Calculated properties

Task: estimate the r²SCAN+rVV10 result for the etch step (*Ge)(*GeH)2GeCl + H2O(g) → (*Ge)(*GeH)GeCl(OH) + *GeH2 (H2O breaking the Ge-Ge chain bond) on Ge(110), with one H on each top Ge atom (1.36 nm² cell).
Answer: Ge-O distance at the transition state (a bond that the reaction forms) 1.93 Å, Ge-H distance at the transition state (a bond that the reaction forms) 1.77 Å, O-H distance at the transition state (a bond that the reaction breaks) 1.19 Å, Ge-Ge distance at the transition state (a bond that the reaction breaks) 3.50 Å and lower bound on the transition state's imaginary frequency 714 cm-1

Task: estimate the r²SCAN+rVV10 result for the etch step (*Ge)2(*SiH)Ge(OH) + H2O(g) + H2O(g) → (*Ge)(*SiH)Ge(OH)2 + *GeH + H2O(g) (H2O breaking the Ge-Ge back bond, with a second H2O as the proton's relay) on Si0.5Ge0.5(100)-(2×1), with one H on each dimer atom (1.22 nm² cell) (remark: one random arrangement of the alloy).
Answer: Ge-O distance at the transition state (a bond that the reaction forms) 1.88 Å, O-H distance at the transition state (a bond that the reaction forms) 1.07 Å, Ge-H distance at the transition state (a bond that the reaction forms) 1.82 Å, O-H distance at the transition state (a bond that the reaction breaks, shorter of two) 1.23 Å, O-H distance at the transition state (a bond that the reaction breaks, longer of two) 1.39 Å and Ge-Ge distance at the transition state (a bond that the reaction breaks) 3.40 Å